When Sr3LaC2N4F5 (Cm) is calculated with r²SCAN (remark: signs depend on the cell's orientation), the e31 component of the piezoelectric stress tensor is 0.09 C/m2, the e32 component of the piezoelectric stress tensor is -0.08 C/m2, the e33 component of the piezoelectric stress tensor is 0.11 C/m2 and the e35 component of the piezoelectric stress tensor is -0.04 C/m2.